## ilmenite-type cobalt titanate
r2SCAN+U shifted to the HSE06 gap results
threshold energy for direct absorption of 1 per micrometer: 3.74 eV
calculated energy difference ΔE (absorption onset minus band gap): 0.07 eV
threshold energy for direct absorption of 10 per micrometer: 3.96 eV
coefficient of direct absorption for 589 nm light: 0.00 per μm
ideal solar cell efficiency for a 0.5 μm thick absorber with direct absorption only: 0.5 %

## monoclinic LiGaBr3 (P21/m, #11)
r2SCAN+rVV10 shifted to the HSE06 gap results
threshold energy for direct absorption of 1 per micrometer: 4.22 eV
calculated energy difference ΔE (absorption onset minus band gap): 0.02 eV
threshold energy for direct absorption of 10 per micrometer: 4.34 eV
coefficient of direct absorption for 589 nm light: 0.00 per μm
ideal solar cell efficiency for a 0.5 μm thick absorber with direct absorption only: 0.0 %

## monoclinic C4H8Cl2O2Sn (P21/c, #14)
r2SCAN+rVV10 shifted to the HSE06 gap results
threshold energy for direct absorption of 1 per micrometer: 6.51 eV
calculated energy difference ΔE (absorption onset minus band gap): 0.17 eV
threshold energy for direct absorption of 10 per micrometer: 6.69 eV
coefficient of direct absorption for 589 nm light: 0.00 per μm
ideal solar cell efficiency for a 0.5 μm thick absorber with direct absorption only: 0.0 %

## monoclinic Ce2O(CN2)2 (C2/c, #15)
r2SCAN shifted to the HSE06 gap results
threshold energy for direct absorption of 1 per micrometer: 3.68 eV
calculated energy difference ΔE (absorption onset minus band gap): 0.05 eV
threshold energy for direct absorption of 10 per micrometer: 6.24 eV
coefficient of direct absorption for 589 nm light: 0.00 per μm
ideal solar cell efficiency for a 0.5 μm thick absorber with direct absorption only: 0.6 %